Calculated properties

compound & symmetry & system & theory & remark & result \\
\hline
RbKAuSb & P21/m & Cs substituting for Rb, 1 in 8 & HSE06 hybrid DFT & - & theoretical widest band gap in the vicinity of the Fermi level 1.426 eV; theoretical HOMO-LUMO gap 1.426 eV \\
MgSc₃Ir₂ intermetallic & P4/mmm & - & HSEsol+SOC & - & theoretical E_g 0.00 eV \\
HfNb2VN4 & P3m1 & - & DFT-LDA & - & DOS near E_F (about ±0.4 eV) 0.330 states/eV per atom \\
strontium tin fluoride SrSnF₆ & Fm-3m & - & HISS+SOC & - & theoretical lowest direct bandgap 9.314 eV \\
TaW3Se7Te & P3m1 & - & r²SCAN+D3(BJ) & - & a 3.357 Å; unit-cell edge length c 26.37 Å \\
ordered Hf₀.₅Ti₀.₅N & R3m & neutral N vacancy (next to 3 Hf and 1 Ti), 28-atom supercell & r2SCAN meta-GGA & - & DOS near E_F (about ±0.4 eV) 0.378 states/eV per atom \\
Bi₂Sb₄S₄Te₅ & - & two-dimensional crystal & DFT (PBEsol) & - & electron affinity χ 4.67 eV \\
In2AsSb & P4/nmm & S substituting for As, 1 in 8 & r2SCAN meta-GGA & - & substitutional energy -0.46 eV \\
AgGaP2Se6 & P-31c & sheet, 1 layer & rev-vdW-DF2 & - & ionization potential 5.60 eV \\
Na₄Ag₂SbBi & Amm2 & - & DFT (PBEsol) & - & enthalpy of formation -0.30 eV per atom \\
W2SeTe3 & - & Cl substituting for Te (site 1 of 3) in a sheet, 1 in 18 & HSE06 hybrid DFT & doubtful: it includes the strain energy of another functional's geometry & substitutional energy 0.74 eV \\
Nb₄Al₃ intermetallic & Cmmm & substitutional Zn on the Al site, sublattice concentration 1/12 & SCAN+rVV10 & doubtful: it includes the strain energy of another functional's geometry & substitutional energy 0.03 eV \\
In3AlP2As2 & Amm2 & - & r2SCAN meta-GGA & - & a 4.161 Å; b lattice parameter 8.351 Å; unit-cell edge length c 11.80 Å \\
Fe₃Co₅ intermetallic & I4/mmm & - & optB86b-vdW+SOC & - & magnetization M 1.89 μB/atom \\
Zr₂Zn₃ intermetallic & Fdd2 & (100) facet, 6.9 Å thick film & DFT (PBEsol) & - & DOS near E_F (about ±0.2 eV) 1.127 states/eV per atom \\
W₃VS₇Te & P3m1 & - & r²SCAN+D3(BJ) & - & a 3.208 Å; unit-cell edge length c 25.12 Å \\
In₄N₃As(11-20) surface & P3m1 & 7.3 Å thick film & DFT (PBEsol) & - & ionization potential 4.86 eV \\
BaWO₄ (barium tungstate) & C2/c & substitutional Co on the W site, sublattice concentration 1/4 & DFT (PBEsol) & - & total spin magnetic moment of the cell 1 μB; maximum spin magnetic moment on a single atom 0.500 μB \\
rhombohedral Y2Fe17 & R-3m & neutral Y vacancy, 38-atom cell, Y-rich & DFT (PBEsol) & - & defect formation energy 5.39 eV \\
YScVAsO₈ & I-4m2 & - & revTPSS & - & volume 12.7 Å³ per atom \\
In₃Ga₃P₄As₂ & P1 & substitutional Ge on the As site (site 1 of 2), sublattice concentration 1/6 & r2SCAN meta-GGA & - & theoretical widest band gap in the vicinity of the Fermi level 0.294 eV; theoretical HOMO-LUMO gap 0.000 eV \\
Hf5CN4 & C2/m & (100) surface, 4.6 Å film & r2SCAN meta-GGA & - & ⟨d_NN⟩ 2.079 Å; film thickness (nucleus to nucleus) 3.299 Å; min. internuclear distance 2.026 Å \\
Sc₆SiTe₅(010) surface & C2/m & 18.3 Å thick film & optPBE-vdW & - & DOS near E_F (about ±0.2 eV) 0.704 states/eV per atom \\
In2CrAlO6 & R3 & F substituting for O (site 2 of 2), 8.33% F & DFT (PBEsol) & doubtful: the moment doesn't fit the electron count, so bands are partly filled on this k-mesh & total spin magnetic moment of the cell 6.394 μB; maximum spin magnetic moment on a single atom 2.655 μB \\
InGa₃PAs₃ & P1 & - & optPBE-vdW & doubtful: the gap is so narrow that the bands may be crossed or inverted & theoretical E_g 0.13 eV \\
Hf₂Ir intermetallic & Fd-3m & substitutional Nb on the Hf site (6-fold site), sublattice concentration 1/16 & r2SCAN meta-GGA & - & DOS near E_F (about ±0.4 eV) 0.797 states/eV per atom \\
Cu4ZnCdGe2Se8 & Amm2 & - & MS2 & doubtful: it includes the strain energy of another functional's geometry & enthalpy of mixing ΔH_mix from the Fmm2 end members Cu₂ZnGeSe₄ and Cu₂CdGeSe₄ 3.552 meV atom⁻¹ \\
rubidium chromium chloride RbCrCl₃ & C2/c & substitutional Bi on the Cr site (site 2 of 2), sublattice concentration 1/8 & DFT (PBEsol) & not the ground state & maximum spin magnetic moment on a single atom 3.469 μB \\
Y₃Au₂Ga intermetallic & P4/mmm & - & PET-OMat-S (machine-learned potential) & - & enthalpy of formation -0.79 eV per atom \\
BaSrTl4O4 & P2/m & - & r²SCAN+D3(BJ) & - & enthalpy of formation -1.62 eV per atom \\
strontium calcium hafnium antimonide SrCaHf₂Sb₄ & P2/m & - & DFT-LDA & - & theoretical E_g 0.00 eV \\
La₃IrPt₂ intermetallic & C2/m & substitutional Ni on the Pt site (site 1 of 2), sublattice concentration 1/12 & HSE06 hybrid DFT & - & DOS near E_F (about ±0.4 eV) 0.485 states/eV per atom \\